Computed values

## HfTeSe (C2/m, monoclinic)
HSEsol results
calculated band gap: 0.29 eV

## Cs4SeTe (R-3m, rhombohedral)
PET-OMat-S (machine-learned potential) results
formation energy per atom: -1.06 eV atom⁻¹

## Mn2FeSn3 (Cmmm, orthorhombic)
PBEsol results
electronic DOS in a window of about ±0.2 eV centered on the Fermi energy: 0.485 states/eV per atom
spin polarisation in the vicinity of the Fermi level: -39.03 %
shear modulus (VRH average): 72.50 GPa
isotropic Young's modulus in the Voigt–Reuss–Hill (VRH) scheme: 181.6 GPa
highest spin magnetic moment among all atomic sites: 2.235 μ_B
Poisson's ratio (Voigt–Reuss–Hill average): 0.253

## V6RhSi (Pm-3)
r²SCAN results
formation energy per atom: -0.41 eV atom⁻¹

## ZrCuAl (P-6m2, hexagonal)
PBEsol results
formation energy per atom: -0.40 eV atom⁻¹

## CsIBr6 (R-3m)
LDA results
calculated minimum direct energy gap: 0.886 eV

## CoIr5 (P4/mmm, tetragonal)
PBEsol results
average volume per atom: 13.5 Å^3/atom

## Heusler VFe2Ga
MS2 results
calculated band gap: 0.44 eV

## GdGa3O6 (C2/m)
r²SCAN results
formation energy per atom: -2.40 eV atom⁻¹

## Pb2SeTe (R-3m)
PET-OMAD-S (machine-learned potential) results
bulk modulus B: 42 GPa

## BaAl2PbO6 (R-3, rhombohedral)
HISS results
θD^el: 421.2 K

## MgCd3Te4 (P-43m, cubic)
LDA results
formation energy per atom: -0.42 eV atom⁻¹

## Hf2S (P63/mmc, hexagonal)
rSCAN results
calculated band gap: 0.00 eV

## LaCeNi2O6 (R32, rhombohedral)
PET-OMat-S (machine-learned potential) results
remark: doubtful: the cell and its end members may not have kept one structure
LaNiO3–CeNiO3 mixing energy (R-3c endmembers as reference): 6.765 meV atom⁻¹

## RuPtGaAl (F-43m, cubic)
HSE06 results
bulk modulus B: 223 GPa

## KBa2SbO (P4/mmm, tetragonal)
r²SCAN results
CBM effective mass: 0.18 m0